Computed values

When Ti8Mo2Rh in C2/m, #12 is calculated with r²SCAN, the interband ε2 (0.5 eV) is 92, the interband ε2 (0.75 eV) is 55, the interband ε2 (1 eV) is 43, the interband ε2 (1.25 eV) is 39, the interband ε2 (1.5 eV) is 34 and the interband ε2 (2 eV) is 24.
When Ba2Rh3PdBi4 in P-4m2 is calculated with r2SCAN+rVV10, the interband ε2 (3 eV) is 7.3 and the interband ε2 (5 eV) is 7.6.
We ran r²SCAN on CuAg2Zn in P4mm, #99 and found that its interband ε2 (3 eV) is 3.2 and its interband ε2 (5 eV) is 4.0.
We ran r²SCAN on La2Ni2SbP in P-6m2 and found that its interband ε2 (0.5 eV) is 19, its interband ε2 (0.75 eV) is 19, its interband ε2 (1 eV) is 23, its interband ε2 (1.25 eV) is 17, its interband ε2 (1.5 eV) is 14 and its interband ε2 (2 eV) is 17.
We ran r²SCAN on Y3RhZn2 in Cmmm and found that its interband ε2 (0.5 eV) is 89, its interband ε2 (0.75 eV) is 47, its interband ε2 (1 eV) is 29, its interband ε2 (1.25 eV) is 21, its interband ε2 (1.5 eV) is 15 and its interband ε2 (2 eV) is 11.
We ran r²SCAN on Zr2NiGa3 in Cm, #8 and found that its interband ε2 (3 eV) is 15 and its interband ε2 (5 eV) is 12.
When La3P2 in P-3m1, #164 is calculated with r2SCAN+rVV10, the interband ε2 (3 eV) is 10 and the interband ε2 (5 eV) is 6.6.
When Zr2Pd3Cu4 in C2/m, #12 is calculated with r²SCAN, the interband ε2 (0.5 eV) is 40, the interband ε2 (0.75 eV) is 34, the interband ε2 (1 eV) is 29, the interband ε2 (1.25 eV) is 22, the interband ε2 (1.5 eV) is 19 and the interband ε2 (2 eV) is 20.
We ran r2SCAN+rVV10 on AgAu2GaTe4 in I-42m and found that its interband ε2 (3 eV) is 4.3 and its interband ε2 (5 eV) is 8.7.
We ran r²SCAN on YIn2 in I4_1/amd, #141 and found that its interband ε2 (3 eV) is 11 and its interband ε2 (5 eV) is 7.8.
When Cu2FeGa in P4/mmm is calculated with r²SCAN, the interband ε2 (0.5 eV) is 46, the interband ε2 (0.75 eV) is 41, the interband ε2 (1 eV) is 29, the interband ε2 (1.25 eV) is 28, the interband ε2 (1.5 eV) is 37 and the interband ε2 (2 eV) is 32.
We ran r²SCAN on LiThPdGe2 in I-4m2, #119 and found that its interband ε2 (3 eV) is 16 and its interband ε2 (5 eV) is 7.7.